r2SCAN+SOC predicts that the copper tin telluride Cu2SnTe3 (Imm2) (under biaxial strain of +1% in the (010) plane) has a D(E) averaged from about 0.2 eV below to about 0.2 eV above E_F of 0.099 states/eV per atom, a strain energy per atom of 1.678 meV per atom and a mean in-plane normal stress in the tension-positive convention of 0.931 GPa.
revTPSS predicts that the barium iron carbide BaFe2C2 (I4/mmm) (under biaxial strain of -1.5% in the (001) plane) has a D(E) averaged from about 0.2 eV below to about 0.2 eV above E_F of 0.806 states/eV per atom.
r2SCAN gives ZnHg2Cu3 intermetallic (P-3m1) a D(E) averaged from about 0.2 eV below to about 0.2 eV above E_F of 0.228 states/eV per atom.
r2SCAN gives Y2ScZn (P4mm) a D(E) averaged from about 0.2 eV below to about 0.2 eV above E_F of 1.103 states/eV per atom, a Fermi velocity averaged over the Fermi surface of 2.095 10⁵ m/s, a free-carrier plasma energy averaged over all directions of 2.362 eV, an unscreened plasma energy in the basal plane of 2.604 eV, an unscreened plasma frequency along c of 1.781 eV and an orientation-averaged ρλ product of 25.31 10⁻¹⁶ Ω m².
PBEsol predicts that the yttrium palladium aluminum germanide Y3PdAl3Ge2 (P-62m) has a D(E) averaged from about 0.2 eV below to about 0.2 eV above E_F of 0.440 states/eV per atom, a Hill shear modulus of 61.19 GPa, a Young's modulus E in the Hill approximation of 151.5 GPa, an elastic stiffness constant C11 of 151.7 GPa, an elastic stiffness constant C12 of 65.74 GPa and an elastic stiffness constant C13 of 63.07 GPa.
HSE06 gives Ti3Mo2Pt intermetallic (P4/mmm) (pressurized to 2 GPa) a D(E) averaged from about 0.2 eV below to about 0.2 eV above E_F of 0.808 states/eV per atom.
WC gives HfCo2Ga (Fm-3m) a D(E) averaged from about 0.2 eV below to about 0.2 eV above E_F of 0.412 states/eV per atom, a Fermi velocity averaged over the Fermi surface of 3.438 10⁵ m/s, a spin polarization near the Fermi level of 70.15 % and a maximum local spin moment of 0.576 μ_B.
TASK predicts that the indium aluminum oxide InAlO3 (Pm-3m) (at the lattice parameters of LaAlO3) has a D(E) averaged from about 0.2 eV below to about 0.2 eV above E_F of 0.208 states/eV per atom.
r2SCAN gives the magnesium platinum silicide MgPt2Si (I4/mmm) a D(E) averaged from about 0.2 eV below to about 0.2 eV above E_F of 0.660 states/eV per atom, a Fermi velocity averaged over the Fermi surface of 4.404 10⁵ m/s, a free-carrier plasma energy averaged over all directions of 6.407 eV, an unscreened plasma energy in the basal plane of 5.086 eV, an unscreened plasma frequency along c of 8.450 eV and an orientation-averaged ρλ product of 8.857 10⁻¹⁶ Ω m².
LDA (VWN) gives TaV2N3 (R32) a D(E) averaged from about 0.2 eV below to about 0.2 eV above E_F of 0.134 states/eV per atom.
r2SCAN+D4 predicts that La2InCd intermetallic (P4/mmm) has a D(E) averaged from about 0.2 eV below to about 0.2 eV above E_F of 0.987 states/eV per atom and a Fermi velocity averaged over the Fermi surface of 2.594 10⁵ m/s.
TM predicts that In2NAs (P3m1) (+1.5% biaxial strain in the (10-10) plane) has a D(E) averaged from about 0.2 eV below to about 0.2 eV above E_F of 0.191 states/eV per atom and a Fermi velocity averaged over the Fermi surface of 3.626 10⁵ m/s.
r2SCAN+rVV10+SOC predicts that Au5Cu4 intermetallic (I4/mmm) has a D(E) averaged from about 0.2 eV below to about 0.2 eV above E_F of 0.266 states/eV per atom.
r2SCAN predicts that Fe4Ir (I4/m) (+3% uniaxial strain along [110]) has a D(E) averaged from about 0.2 eV below to about 0.2 eV above E_F of 0.493 states/eV per atom, a spin polarization near the Fermi level of -19.96 %, a maximum local spin moment of 2.964 μ_B, a strain energy per atom of 5.508 meV per atom and a uniaxial tensile stress (negative in compression) of 4.617 GPa.
BEEF-vdW predicts that MnFe2Pt intermetallic (R-3m) (at the lattice parameters of MnFe2Ni) has a D(E) averaged from about 0.2 eV below to about 0.2 eV above E_F of 1.145 states/eV per atom, a Fermi velocity averaged over the Fermi surface of 2.502 10⁵ m/s, a spin polarization near the Fermi level of 4.73 % and a maximum local spin moment of 2.766 μ_B.
rev-vdW-DF2 predicts that Mg5Y3 (I4/mmm) has a D(E) averaged from about 0.2 eV below to about 0.2 eV above E_F of 0.811 states/eV per atom.
PBEsol gives Hg2Mn2S3Te (Pm) (at the lattice parameters of Pb2Mn2S3Te) a D(E) averaged from about 0.2 eV below to about 0.2 eV above E_F of 0.062 states/eV per atom and a maximum local spin moment of 3.876 μ_B.
PBEsol predicts that the tin carbide Sn7C3 (Imm2) has a D(E) averaged from about 0.2 eV below to about 0.2 eV above E_F of 0.247 states/eV per atom.
optB88-vdW predicts that Ag2Pt3Zn intermetallic (P4/mmm) has a D(E) averaged from about 0.2 eV below to about 0.2 eV above E_F of 0.428 states/eV per atom.
AM05+SOC predicts that Cu3Au-type HfPt3 has a D(E) averaged from about 0.2 eV below to about 0.2 eV above E_F of 0.060 states/eV per atom.
rMS-RPBEl predicts that rhombohedral BaBiO3 has a D(E) averaged from about 0.2 eV below to about 0.2 eV above E_F of 0.083 states/eV per atom.
AM05 gives PbSi3C6 (Cm) (pressurized to 10 GPa) a D(E) averaged from about 0.2 eV below to about 0.2 eV above E_F of 0.177 states/eV per atom.
HSE06 predicts that Zr2AuGa intermetallic (P4/mmm) has a D(E) averaged from about 0.2 eV below to about 0.2 eV above E_F of 0.648 states/eV per atom and a Fermi velocity averaged over the Fermi surface of 4.552 10⁵ m/s.
HSE06 gives the platinum silicide PtSi2 (Fm-3m) a D(E) averaged from about 0.2 eV below to about 0.2 eV above E_F of 0.231 states/eV per atom.